Calculated properties

* tetragonal CoF2 in No. 136, Bi substitutional on Co (Bi_Co), 1 out of 8: PBEsol (remark: doubtful: the moment doesn't fit the electron count, so bands are partly filled on this k-mesh) net spin moment of the cell 2.722 μB, largest spin moment on one atom 2.483 μB
* hexagonal Ti2Sn(11-20) surface in No. 194, 4.7 Å thick film: PBEsol work function 4.3 eV
* orthorhombic Si3Ge2Sn(100) surface in No. 44, 8.1-Å-thick slab passivated with hydrogen: PBE electron affinity 3.6 eV
* monoclinic ordered MgSe0.4Te0.6 in No. 12, neutral Te vacancy defect (Vac_Te) (site 2 of 2), 40-atom supercell: mBJ calculated gap between filled and empty levels 0.064 eV